DFT results

famatinite Cu3SbS4 was studied in r2SCAN meta-GGA, where its density of states N(E) averaged over approximately E_F ± 0.2 eV equals 0.143 states/eV per atom. TaCu2 (Fd-3m) was studied in WC, where its density of states N(E) averaged over approximately E_F ± 0.2 eV equals 1.764 states/eV per atom. TaW2S6 (Cm) (-0.8% uniaxial strain along [010]) was studied in DFT-LDA, where its density of states N(E) averaged over approximately E_F ± 0.2 eV equals 0.310 states/eV per atom. Within DFT (PBEsol), W4Mo3 (I4/mmm) (+2% uniaxial strain along [110]) (remark: doubtful) is found to have a density of states N(E) averaged over approximately E_F ± 0.2 eV of 0.497 states/eV per atom. Within HSE12s, Sn2Si2CGe3 (Cmm2) is found to have a density of states N(E) averaged over approximately E_F ± 0.2 eV of 0.068 states/eV per atom. Within DFT-LDA, Y2CoPdC (P4/mmm) (+2% biaxial strain in the (001) plane, other dimensions held) is found to have a density of states N(E) averaged over approximately E_F ± 0.2 eV of 0.487 states/eV per atom. A7 P (R-3m) (-0.5% uniaxial strain along [1-100]) was studied in r²SCAN+D3(BJ), where its density of states N(E) averaged over approximately E_F ± 0.2 eV equals 0.154 states/eV per atom, its average band velocity magnitude at E_F equals 6.581 10⁵ m/s, its energy relative to the unstrained structure equals 0.211 meV per atom and its uniaxial stress (tension positive) equals -0.783 GPa. Au4BSi (C2/m) was studied in AM05, where its density of states N(E) averaged over approximately E_F ± 0.2 eV equals 0.279 states/eV per atom.